At the a collision-limit estimate on CCSD(T)//PBE0-D3(BJ) level, the gas-phase reaction CrCl2 → CrCl + Cl (remark: not checked against measurements; a large T1 diagnostic) shows a log10 of an upper bound on the high-pressure rate constant in s⁻¹ at 200 °C of -26.9, a log10 of an upper bound on the high-pressure rate constant in s⁻¹ at 300 °C of -19.5 and a log10 of an upper bound on the high-pressure rate constant in s⁻¹ at 400 °C of -14.2.
According to a collision-limit estimate on r2SCAN-D4//PBE0-D3(BJ), the gas-phase reaction Ga(guan) → Ga + guan (guan: N,N'-diisopropyl-2-dimethylamidoguanidinato) (remark: not checked against measurements) has a log10 of an upper bound on the high-pressure rate constant in s⁻¹ at 200 °C of -21.6, a log10 of an upper bound on the high-pressure rate constant in s⁻¹ at 300 °C of -14.8 and a log10 of an upper bound on the high-pressure rate constant in s⁻¹ at 400 °C of -10.0.
According to a collision-limit estimate on CCSD(T)//PBE0-D3(BJ), the gas-phase reaction Zr(SiH3)(OMe)3 → Zr(SiH3)(OMe)2 + OMe (remark: not checked against measurements) has a log10 of an upper bound on the high-pressure rate constant in s⁻¹ at 200 °C of -36.7, a log10 of an upper bound on the high-pressure rate constant in s⁻¹ at 300 °C of -27.0 and a log10 of an upper bound on the high-pressure rate constant in s⁻¹ at 400 °C of -20.1.
At the a collision-limit estimate on PBE0-D3(BJ) level, the gas-phase reaction Pd(iPr-fmd)2 → Pd(iPr-fmd) + iPr-fmd (iPr-fmd: N,N'-diisopropylformamidinato) (remark: not checked against measurements) shows a log10 of an upper bound on the high-pressure rate constant in s⁻¹ at 200 °C of -13.0, a log10 of an upper bound on the high-pressure rate constant in s⁻¹ at 300 °C of -6.9 and a log10 of an upper bound on the high-pressure rate constant in s⁻¹ at 400 °C of -2.6.
According to a collision-limit estimate on ωB97M-V//PBE0-D3(BJ), the gas-phase reaction SnMe3(SiMe3) → SnMe3 + SiMe3 (remark: not checked against measurements) has a log10 of an upper bound on the high-pressure rate constant in s⁻¹ at 200 °C of -12.9, a log10 of an upper bound on the high-pressure rate constant in s⁻¹ at 300 °C of -7.3 and a log10 of an upper bound on the high-pressure rate constant in s⁻¹ at 400 °C of -3.5.
At the a collision-limit estimate on ωB97M(2)//PBE0-D3(BJ) level, the gas-phase reaction Al(NEt2)3 → Al(NEt2)2 + NEt2 (remark: not checked against measurements) shows a log10 of an upper bound on the high-pressure rate constant in s⁻¹ at 200 °C of -21.8, a log10 of an upper bound on the high-pressure rate constant in s⁻¹ at 300 °C of -14.4 and a log10 of an upper bound on the high-pressure rate constant in s⁻¹ at 400 °C of -9.2.
According to a collision-limit estimate on ωB97M(2)//PBE0-D3(BJ), the gas-phase reaction LaCl2(NHMe) → LaCl2 + NHMe (remark: not checked against measurements) has a log10 of an upper bound on the high-pressure rate constant in s⁻¹ at 200 °C of -24.4, a log10 of an upper bound on the high-pressure rate constant in s⁻¹ at 300 °C of -16.9 and a log10 of an upper bound on the high-pressure rate constant in s⁻¹ at 400 °C of -11.7.
According to a collision-limit estimate on ωB97M(2)//PBE0-D3(BJ), the gas-phase reaction Si(CF3)(OMe)3 → Si(CF3)(OMe)2 + OMe (remark: not checked against measurements) has a log10 of an upper bound on the high-pressure rate constant in s⁻¹ at 200 °C of -37.1, a log10 of an upper bound on the high-pressure rate constant in s⁻¹ at 300 °C of -27.2 and a log10 of an upper bound on the high-pressure rate constant in s⁻¹ at 400 °C of -20.2.
According to a collision-limit estimate on ωB97M-V//PBE0-D3(BJ), the gas-phase reaction Pt(CO)3(PEt3) → Pt(CO)2(PEt3) + CO (remark: not checked against measurements) has a log10 of an upper bound on the high-pressure rate constant in s⁻¹ at 200 °C of 11.9.
At the a collision-limit estimate on r2SCAN-D4//PBE0-D3(BJ) level, the gas-phase reaction SnH3(OiPr) → SnH2(OiPr) + H (remark: not checked against measurements) shows a log10 of an upper bound on the high-pressure rate constant in s⁻¹ at 200 °C of -15.7, a log10 of an upper bound on the high-pressure rate constant in s⁻¹ at 300 °C of -10.0 and a log10 of an upper bound on the high-pressure rate constant in s⁻¹ at 400 °C of -6.0.
At the a collision-limit estimate on CCSD(T)//PBE0-D3(BJ) level, the gas-phase reaction BMe2(OH) → BMe2 + OH (remark: not checked against measurements) shows a log10 of an upper bound on the high-pressure rate constant in s⁻¹ at 200 °C of -50.0, a log10 of an upper bound on the high-pressure rate constant in s⁻¹ at 300 °C of -38.0 and a log10 of an upper bound on the high-pressure rate constant in s⁻¹ at 400 °C of -29.6.
At the a collision-limit estimate on r2SCAN-D4//PBE0-D3(BJ) level, the gas-phase reaction Zr(OMe)4 → Zr(OMe)3 + OMe (remark: not checked against measurements) shows a log10 of an upper bound on the high-pressure rate constant in s⁻¹ at 200 °C of -28.9, a log10 of an upper bound on the high-pressure rate constant in s⁻¹ at 300 °C of -20.3 and a log10 of an upper bound on the high-pressure rate constant in s⁻¹ at 400 °C of -14.2.
According to a collision-limit estimate on r2SCAN-D4//PBE0-D3(BJ), the gas-phase reaction MoCl5(SH) → MoCl5 + SH (remark: not checked against measurements) has a log10 of an upper bound on the high-pressure rate constant in s⁻¹ at 200 °C of 6.7, a log10 of an upper bound on the high-pressure rate constant in s⁻¹ at 300 °C of 8.7 and a log10 of an upper bound on the high-pressure rate constant in s⁻¹ at 400 °C of 10.0.
According to a collision-limit estimate on ωB97M-V//PBE0-D3(BJ), the gas-phase reaction La(iPr-amd)3 → La(iPr-amd)2 + iPr-amd (iPr-amd: N,N'-diisopropylacetamidinato) (remark: not checked against measurements; the functionals disagree widely) has a log10 of an upper bound on the high-pressure rate constant in s⁻¹ at 200 °C of -32.3, a log10 of an upper bound on the high-pressure rate constant in s⁻¹ at 300 °C of -22.8 and a log10 of an upper bound on the high-pressure rate constant in s⁻¹ at 400 °C of -16.1.
At the a collision-limit estimate on ωB97M-V//PBE0-D3(BJ) level, the gas-phase reaction LaCl3(NMe3) → LaCl3 + NMe3 (remark: not checked against measurements) shows a log10 of an upper bound on the high-pressure rate constant in s⁻¹ at 200 °C of 3.2, a log10 of an upper bound on the high-pressure rate constant in s⁻¹ at 300 °C of 5.9 and a log10 of an upper bound on the high-pressure rate constant in s⁻¹ at 400 °C of 7.8.
At the a collision-limit estimate on ωB97M-V//PBE0-D3(BJ) level, the gas-phase reaction NiCl2(PMe3)2 → NiCl(PMe3)2 + Cl (remark: not checked against measurements; a ground state's spin is unsure) shows a log10 of an upper bound on the high-pressure rate constant in s⁻¹ at 200 °C of -18.0, a log10 of an upper bound on the high-pressure rate constant in s⁻¹ at 300 °C of -11.7 and a log10 of an upper bound on the high-pressure rate constant in s⁻¹ at 400 °C of -7.3.
At the a collision-limit estimate on PBE0-D3(BJ) level, the gas-phase reaction ZrCp2Cl2 → ZrCp2Cl + Cl (remark: not checked against measurements) shows a log10 of an upper bound on the high-pressure rate constant in s⁻¹ at 200 °C of -29.1, a log10 of an upper bound on the high-pressure rate constant in s⁻¹ at 300 °C of -21.0 and a log10 of an upper bound on the high-pressure rate constant in s⁻¹ at 400 °C of -15.3.
At the a collision-limit estimate on CCSD(T)//PBE0-D3(BJ) level, the gas-phase reaction AlCl2(NHEt) → AlCl2 + NHEt (remark: not checked against measurements) shows a log10 of an upper bound on the high-pressure rate constant in s⁻¹ at 200 °C of -27.4, a log10 of an upper bound on the high-pressure rate constant in s⁻¹ at 300 °C of -19.3 and a log10 of an upper bound on the high-pressure rate constant in s⁻¹ at 400 °C of -13.6.
At the a collision-limit estimate on r2SCAN-D4//PBE0-D3(BJ) level, the gas-phase reaction [Sc(nPr)3]2 → 2 Sc(nPr)3 (remark: not checked against measurements) shows a log10 of an upper bound on the high-pressure rate constant in s⁻¹ at 200 °C of -1.0, a log10 of an upper bound on the high-pressure rate constant in s⁻¹ at 300 °C of 2.5 and a log10 of an upper bound on the high-pressure rate constant in s⁻¹ at 400 °C of 5.0.
According to a collision-limit estimate on ωB97M-V//PBE0-D3(BJ), the gas-phase reaction [Sr(OtBu)2]2 → 2 Sr(OtBu)2 (remark: not checked against measurements) has a log10 of an upper bound on the high-pressure rate constant in s⁻¹ at 200 °C of -7.1, a log10 of an upper bound on the high-pressure rate constant in s⁻¹ at 300 °C of -2.0 and a log10 of an upper bound on the high-pressure rate constant in s⁻¹ at 400 °C of 1.6.
At the a collision-limit estimate on ωB97M-V//PBE0-D3(BJ) level, the gas-phase reaction Zr(OMe)4(PMe3) → Zr(OMe)4 + PMe3 (remark: not checked against measurements) shows a log10 of an upper bound on the high-pressure rate constant in s⁻¹ at 200 °C of 12.6.
At the a collision-limit estimate on PBE0-D3(BJ) level, the gas-phase reaction AlBr3(PMe3) → AlBr3 + PMe3 (remark: not checked against measurements) shows a log10 of an upper bound on the high-pressure rate constant in s⁻¹ at 200 °C of 0.2, a log10 of an upper bound on the high-pressure rate constant in s⁻¹ at 300 °C of 3.5 and a log10 of an upper bound on the high-pressure rate constant in s⁻¹ at 400 °C of 5.7.
At the a collision-limit estimate on ωB97M(2)//PBE0-D3(BJ) level, the gas-phase reaction InCl2(OtBu) → InCl2 + OtBu (remark: not checked against measurements) shows a log10 of an upper bound on the high-pressure rate constant in s⁻¹ at 200 °C of -14.1, a log10 of an upper bound on the high-pressure rate constant in s⁻¹ at 300 °C of -8.2 and a log10 of an upper bound on the high-pressure rate constant in s⁻¹ at 400 °C of -4.0.
At the a collision-limit estimate on CCSD(T)//PBE0-D3(BJ) level, the gas-phase reaction [SnF4]2 → 2 SnF4 (remark: not checked against measurements) shows a log10 of an upper bound on the high-pressure rate constant in s⁻¹ at 200 °C of 9.7, a log10 of an upper bound on the high-pressure rate constant in s⁻¹ at 300 °C of 11.1 and a log10 of an upper bound on the high-pressure rate constant in s⁻¹ at 400 °C of 12.1.